Computed values

CoAu2(CN)8·8H2O in P-1 by r2SCAN+rVV10 => electrons per atom (filled shells, Co 3d) 7.2, band centre from the valence band top (filled shells, Co 3d) -1.74 eV, electrons per atom (filled shells, Au 5d) 9.0, band centre from the valence band top (filled shells, Au 5d) -6.61 eV, electrons per atom (filled shells, C 2p) 2.6, band centre from the valence band top (filled shells, C 2p) -4.99 eV
LaCu4Au in F-43m, No. 216 by r2SCAN => electrons per atom (filled shells, Au 5d) 9.6, band centre from the Fermi level (filled shells, Au 5d) -4.68 eV
Rb3KAu2Bi2 in Pm by r2SCAN+rVV10 => electrons per atom (filled shells, Rb 4p) 6.0, band centre from the valence band top (filled shells, Rb 4p) -12.17 eV, electrons per atom (filled shells, K 3p) 6.0, band centre from the valence band top (filled shells, K 3p) -14.93 eV, electrons per atom (filled shells, Au 5d) 9.8, band centre from the valence band top (filled shells, Au 5d) -3.58 eV
Rb2MnBrCl5 in I4mm, No. 107 by r2SCAN+U+rVV10 => electrons per atom (filled shells, Rb 4p) 6.0, band centre from the valence band top (filled shells, Rb 4p) -8.76 eV, electrons per atom (filled shells, Mn 3d) 5.1, band centre from the valence band top (filled shells, Mn 3d) -4.03 eV, electrons per atom (filled shells, Br 4p) 5.4, band centre from the valence band top (filled shells, Br 4p) -1.33 eV
Pb2MoO3F4 in Cc, No. 9 by r2SCAN => electrons per atom (filled shells, O 2p) 4.7, band centre from the valence band top (filled shells, O 2p) -2.13 eV, electrons per atom (filled shells, F 2p) 5.6, band centre from the valence band top (filled shells, F 2p) -2.31 eV
AgInGe2O6 in C2/c, No. 15 by r2SCAN => electrons per atom (filled shells, Ag 4d) 9.9, band centre from the valence band top (filled shells, Ag 4d) -1.45 eV, electrons per atom (filled shells, In 5s) 0.5, band centre from the valence band top (filled shells, In 5s) -6.68 eV, electrons per atom (filled shells, In 5p) 0.7, band centre from the valence band top (filled shells, In 5p) -5.04 eV
Tl3(CO3)F in P6_3/m, No. 176 by r2SCAN => electrons per atom (filled shells, Tl 6s) 1.8, band centre from the valence band top (filled shells, Tl 6s) -2.80 eV, electrons per atom (filled shells, Tl 6p) 0.6, band centre from the valence band top (filled shells, Tl 6p) -3.12 eV, electrons per atom (filled shells, C 2p) 1.4, band centre from the valence band top (filled shells, C 2p) -5.75 eV
AuScSnSe3 in Pnma, No. 62 by r2SCAN+rVV10 => electrons per atom (filled shells, Au 5d) 9.5, band centre from the valence band top (filled shells, Au 5d) -4.48 eV, electrons per atom (filled shells, Sc 3d) 1.6, electrons per atom (filled shells, Sn 5s) 1.8, band centre from the valence band top (filled shells, Sn 5s) -6.40 eV, electrons per atom (filled shells, Sn 5p) 1.9
Ca4Te3Br2 in C2/m, No. 12 by r2SCAN+rVV10 => electrons per atom (filled shells, Te 5s) 1.8, band centre from the valence band top (filled shells, Te 5s) -9.67 eV, electrons per atom (filled shells, Te 5p) 5.4, band centre from the valence band top (filled shells, Te 5p) -1.17 eV, electrons per atom (filled shells, Br 4p) 5.7, band centre from the valence band top (filled shells, Br 4p) -3.42 eV
K3PtIn3O8 in R-3m by r2SCAN => electrons per atom (filled shells, In 5p) 0.7, band centre from the valence band top (filled shells, In 5p) -3.27 eV, electrons per atom (filled shells, O 2p) 5.0, band centre from the valence band top (filled shells, O 2p) -2.49 eV
Pd9GaSn2 in P4/mmm, No. 123 by r2SCAN => electrons per atom (filled shells, Pd 4d) 9.3, band centre from the Fermi level (filled shells, Pd 4d) -2.65 eV, electrons per atom (filled shells, Ga 4s) 1.2, band centre from the Fermi level (filled shells, Ga 4s) -6.23 eV, electrons per atom (filled shells, Ga 4p) 1.9, band centre from the Fermi level (filled shells, Ga 4p) -3.76 eV
VCoSi in F-43m, No. 216 by r2SCAN => electrons per atom (filled shells, V 3d) 3.9, band centre from the valence band top (filled shells, V 3d) -1.60 eV, electrons per atom (filled shells, Co 3d) 7.9, band centre from the valence band top (filled shells, Co 3d) -1.96 eV, electrons per atom (filled shells, Si 3p) 3.2, band centre from the valence band top (filled shells, Si 3p) -2.93 eV
HfRu4Sn3 in I4/mmm by r2SCAN => electrons per atom (filled shells, Sn 5p) 2.5, band centre from the Fermi level (filled shells, Sn 5p) -4.86 eV
CeAmS3 in Pnma, No. 62 by r2SCAN => electrons per atom (filled shells, S 3p) 4.5, band centre from the Fermi level (filled shells, S 3p) -2.89 eV
Ca(HF2)2 in Fddd by r2SCAN => electrons per atom (filled shells, H 1s) 0.3, band centre from the valence band top (filled shells, H 1s) -5.07 eV, electrons per atom (filled shells, F 2p) 5.7, band centre from the valence band top (filled shells, F 2p) -1.28 eV
La3Pd4P4 in Immm, No. 71 by r2SCAN => electrons per atom (filled shells, La 5d) 2.1, band centre from the Fermi level (filled shells, La 5d) -2.82 eV, electrons per atom (filled shells, La 4f) 0.2, band centre from the Fermi level (filled shells, La 4f) -2.25 eV, electrons per atom (filled shells, Pd 4d) 9.2, band centre from the Fermi level (filled shells, Pd 4d) -3.58 eV